Simulation summary

bare tungsten(110), reaction MoCl5 → MoCl4* + Cl* at a full inhibitor layer of CF3C2H4SH (bound by CF3C2H4SH → C3H4SF3* + ½ H2; 6.1 per nm²), A = 1.48 nm² per cell by r2SCAN+rVV10 (remark: not checked against measurements; an inhibitor lifts off the surface, over an unknown barrier; includes a rearrangement of the surface; the inhibitors move aside, over an unknown barrier; the top may be a constrained point on the way into the layer) -> transition-state energy (relative to the separated reactants) 3.26 eV, shift of the transition-state energy by the inhibitor (inhibited less uninhibited surface, each at its best site) 10.02 eV
bare copper(111), reaction [C3H7O]* + Ru(EtCp)2 → EtCp* + [C3H7O]Ru(EtCp) (Ru(EtCp)2 = bis(ethylcyclopentadienyl)ruthenium) at a full inhibitor layer of isopropanol (bound by iPrOH → C3H7O* + ½ H2; 3.4 per nm²), less one molecule per cell,, A = 1.48 nm² per cell by optB88-vdW//r2SCAN+rVV10 (remark: not checked against measurements; a lower path may exist; an inhibitor lifts off the surface, over an unknown barrier; from a constrained structure, not a true saddle; the true top may be higher) -> transition-state energy (relative to the separated reactants) 2.05 eV, activation barrier (from the adsorbed state) 3.19 eV